[SOGGA] FeSi-type RuGe: atomic volume = 13.9 A^3/atom
[r2SCAN+D3(BJ)] AsSe2S3F (P1, no. 1): atomic volume = 24.6 A^3/atom
[vdW-DF2] HfCaK2S4 (P2/m, no. 10): atomic volume = 26.0 A^3/atom
[PBEsol] ordered Ga0.5Al0.5P0.5Sb0.5 (P3m1, no. 156): atomic volume = 24.2 A^3/atom